Calculated properties

La2RuSbO6 (Fm-3m, cubic), at the lattice parameters of La2RuMnO6; DFT-r2SCAN; electronic DOS in a window of about ±0.2 eV centered on the Fermi energy: 0.266 states/eV per atom